First-principles data

[ωB97X-D3(BJ)] gas-phase insertion TS for YCl3 + SiF2 → Y(SiClF2)Cl2, singlet path: magnitude of the imaginary frequency = 76 cm-1, Y-F distance (additional bond between the two reactants) = 2.26 Å, Y-F Mayer bond order (additional bond between the two reactants) = 0.33, total Hirshfeld charge on the first reactant's atoms = 0.10 e
[B3LYP-D4/C-PCM] TS2 structure for aqueous-phase Al–O scission of Al(OH)2(H2O)-OAl(OH)2(H2O) (a molecular model of Al2O3) by the H2PO4⁻ anion, 3 further explicit waters, etchant at 1 mol/L, a path on which the metal first binds the new group; at this point: Al-O breaks: magnitude of the imaginary frequency = 68 cm-1